DFT results

| Compound | Space group | Case | Method | Remark | Result |
|---|---|---|---|---|---|
| HfZrO₄ (HZO) | P2₁, No. 4 | Sr_Zr center, ordered alloy, elemental reference states for all atomic chemical potentials | rev-vdW-DF2 with HSE06 band edges | not checked against measurements | E_form (EF at midgap) 3.64 eV; most stable charge state with the Fermi level at midgap -2 e |
| rocksalt lead(II) selenide | Fm-3m, No. 225 | Hf_Pb center, using elemental reference phases for the atomic chemical potentials | HSE | a hybrid suits this metal reservoir poorly; not checked against measurements | E_form (EF at midgap) -2.41 eV; most stable charge state with the Fermi level at midgap 2 e; formation energy at the VBM for charge state +2 -3.13 eV |
| InAl3As4 | P-43m | Er on In's site, an ordered alloy, with the pure elements as reservoirs | HSE | the guest's 4f shell is frozen; not checked against measurements | E_form (EF at midgap) -0.83 eV; most stable charge state with the Fermi level at midgap 0.00 e; formation energy at the VBM for charge state 0 -0.83 eV |
| cristobalite-like germanium diselenide | I-42d, No. 122 | Sr_Ge center, using elemental reference phases for the atomic chemical potentials | HSE | not checked against measurements | E_form (EF at midgap) -1.22 eV; most stable charge state with the Fermi level at midgap 0.00 e; formation energy at the VBM for charge state +2 -2.19 eV; formation energy at the VBM for charge state 0 -1.22 eV; formation energy at the VBM for charge state -2 1.63 eV |
| Zn2SnO4 | P4122 | Pt on Sn's site, with the pure elements as reservoirs | r2SCAN with HSE06 band edges | not checked against measurements | E_form (EF at midgap) 3.43 eV; most stable charge state with the Fermi level at midgap 0.00 e |
| stibnite Sb2S3 | Pnma | Ge on S's site, on the 4c site with 3 Sb neighbours at a mean 2.75 Å, with the pure elements as reservoirs | r2SCAN+rVV10 with HSE06 band edges | not checked against measurements | E_form (EF at midgap) 1.65 eV; most stable charge state with the Fermi level at midgap 2 e |
| B-tantalum(V) oxide | C2/c, No. 15 | As_O center, site 8f (2 Ta, ⟨d⟩ = 1.92 Å), chemical potentials of the pure elements | r2SCAN with HSE06 band edges | an unsure finite-size correction; not checked against measurements | E_form (EF at midgap) 3.34 eV; most stable charge state with the Fermi level at midgap 5 e |
| α-aluminum trifluoride | - | Nb_Al center, using elemental reference phases for the atomic chemical potentials | r2SCAN with HSE06 band edges | not checked against measurements | E_form (EF at midgap) 3.65 eV; most stable charge state with the Fermi level at midgap 1 e |
| Ga7AlAs8 | F-43m | P on Al's site, an ordered alloy, with the pure elements as reservoirs | rev-vdW-DF2 with HSE06 band edges | not checked against measurements | E_form (EF at midgap) 2.67 eV; most stable charge state with the Fermi level at midgap 1 e |
| rhombohedral bismuth(III) telluride | - | Ruᵢ center, using elemental reference phases for the atomic chemical potentials | r2SCAN+rVV10 with HSE06 band edges | a lower state may be missing; not checked against measurements | E_form (EF at midgap) 1.63 eV; most stable charge state with the Fermi level at midgap 2 e |
| rutile germanium oxide | P4₂/mnm, No. 136 | vanadium on the germanium site, using elemental reference phases for the atomic chemical potentials | r2SCAN with HSE06 band edges | not checked against measurements | E_form (EF at midgap) -2.43 eV; most stable charge state with the Fermi level at midgap 0.00 e |
| MgZn3Se4 | P-43m | interstitial N, an ordered alloy, with the pure elements as reservoirs | HSE | a lower state may be missing; not checked against measurements | E_form (EF at midgap) 3.62 eV; most stable charge state with the Fermi level at midgap 0.00 e; formation energy at the VBM for charge state +1 2.88 eV; formation energy at the VBM for charge state 0 3.62 eV; formation energy at the VBM for charge state -1 5.39 eV |
| GaAlSb2 | P-4m2 | Si on Al's site, an ordered alloy, with the pure elements as reservoirs | r2SCAN+rVV10 with HSE06 band edges | not checked against measurements | E_form (EF at midgap) 1.10 eV; most stable charge state with the Fermi level at midgap 1 e |
| tetragonal MgZnSe₂ | P-4m2, No. 115 | Coᵢ center, ordered alloy, elemental reference states for all atomic chemical potentials | rev-vdW-DF2 with HSE06 band edges | a lower state may be missing; not checked against measurements | E_form (EF at midgap) 2.23 eV; most stable charge state with the Fermi level at midgap 1 e |
| cubic Mg₃CdTe₄ | P-43m, No. 215 | Ru_Mg center, ordered alloy, elemental reference states for all atomic chemical potentials | HSE | a hybrid suits this metal reservoir poorly; not checked against measurements | E_form (EF at midgap) 3.44 eV; most stable charge state with the Fermi level at midgap 0.00 e; formation energy at the VBM for charge state +2 2.44 eV; formation energy at the VBM for charge state +1 2.75 eV; formation energy at the VBM for charge state 0 3.44 eV; formation energy at the VBM for charge state -1 5.16 eV |
| ferroelectric LN | R3c, No. 161 | Er_Nb center, using elemental reference phases for the atomic chemical potentials | HSE | a hybrid suits this metal reservoir poorly; the guest's 4f shell is frozen; not checked against measurements | E_form (EF at midgap) 1.24 eV; most stable charge state with the Fermi level at midgap -2 e; formation energy at the VBM for charge state 0 3.17 eV; formation energy at the VBM for charge state -2 6.37 eV |